DD-PBE0 on HSE06 geometries predicts that Ca on Zr's site next to interstitial H in monoclinic ZrO2 (space group P21/c) (charge 0, spin 1/2, about C1 symmetry, nucleus: Zr with 7 O at 2.09 to 2.17 Å, 2.09 Å from the atom with the most spin) (remark: this charge is never the stable one; the isotropic part lacks core polarization) has a ⁹¹Zr anisotropic hyperfine coupling constant b (A∥ = a + 2b) of -0.69 MHz.
DD-PBE0 on HSE06 geometries gives the vacancy-W pair (V_Zr–W_Hf) in ordered Hf₀.₅Zr₀.₅O₂ (space group Pc) (polar orthorhombic phase, Hf and Zr in alternate (001) planes, charge -3, spin 1/2, about C1 symmetry, nucleus: Zr with 7 O at 2.04 to 2.25 Å, 3.47 Å from the atom with the most spin) (remark: hardly checked against measurements for such a metal; the isotropic part lacks core polarization) a ⁹¹Zr anisotropic hyperfine coupling constant b (A∥ = a + 2b) of -0.69 MHz.